Computed values

Task: estimate the r2SCAN+rVV10 result for a surface O atom (bonded to 2 H and In; donating an H bond to O; 0.2 Å above the adsorbate-free surface's top heavy atom) beside reacted H2S (split into SH (on Zn) and H (on O)) on amorphous InGaZnO4 with 6.9 OH per nm² (coverage 0.86 per nm²) (remark: one small patch, and a learned potential made the glass; the surface is metastable, as it has a lower form; other products may be lower).
Answer: shortest O-H bond distance 0.97 Å, largest bonded O–H distance 1.03 Å, internuclear distance of the oxygen-indium bond 2.21 Å and H···O hydrogen-bond length (as donor) 1.56 Å

Task: estimate the r2SCAN+rVV10 result for a surface O atom (bonded to 2 H and Zr; donating an H bond to S; 0.5 Å above the adsorbate-free surface's top heavy atom) beside reacted BuSH (split into C4H9S (on Zr) and H (on O)) on ($\bar{1}$11)-oriented monoclinic ZrO$_2$ after surface hydroxylation (4.5 × 10¹⁴ OH/cm² in bridging sites) (θ = 0.75 nm⁻²) (remark: other products may be lower).
Answer: shortest O-H bond distance 0.96 Å, largest bonded O–H distance 1.03 Å, internuclear distance of the oxygen-zirconium bond 2.27 Å and H···S hydrogen-bond length (as donor) 1.97 Å

Task: estimate the r2SCAN+rVV10 result for a surface O atom (bonded to 2 H and Al; donating an H bond to O; 0.7 Å below the adsorbate-free surface's top heavy atom) beside reacted HF (split into F (on Al) and H (on O)) on am-Al$_2$O$_3$ with a surface OH concentration of 7.2 per nm² (θ = 0.90 nm⁻²) (remark: one small patch, and a learned potential made the glass; the surface is metastable, as it has a lower form; other products may be lower).
Answer: shortest O-H bond distance 0.96 Å, largest bonded O–H distance 0.99 Å, internuclear distance of the oxygen-aluminum bond 2.01 Å and H···O hydrogen-bond length (as donor) 1.78 Å